Simulation summary

ordered LuP0.25As0.25Sb0.5 (space group P2/m, No. 10)
functional: PET-OMAD-S (machine-learned potential)
G$_{VRH}$: 20.88 GPa
Hill-averaged Young's modulus: 56.11 GPa
Voigt-Reuss-Hill Poisson ratio ν$_{VRH}$: 0.344
longitudinal acoustic velocity (polycrystalline average): 3.116 km s⁻¹
transverse acoustic velocity v$_{T}$ in polycrystalline form: 1.520 km s⁻¹
Debye temperature from elastic wave velocities: 176.0 K

HfTiNb2Si8 (space group P2)
functional: WC
density of states N(E) averaged over approximately E$_{F}$ ± 0.4 eV: 0.279 states/eV per atom

ordered Sn$_{0.5}$Ge$_{0.5}$O$_{2}$ (space group I4$_{1}$/amd)
functional: GGA-PBEsol
C$_{33}$: 406.8 GPa
C$_{44}$: 72.82 GPa
Voigt-Reuss-Hill Poisson ratio ν$_{VRH}$: 0.325
longitudinal acoustic velocity (polycrystalline average): 6.855 km s⁻¹
transverse acoustic velocity v$_{T}$ in polycrystalline form: 3.494 km s⁻¹
Debye temperature from elastic wave velocities: 516.2 K

Mg2 S5 Se2 Sn5 (space group R3m)
functional: MS2
density of states N(E) averaged over approximately E$_{F}$ ± 0.4 eV: 0.063 states/eV per atom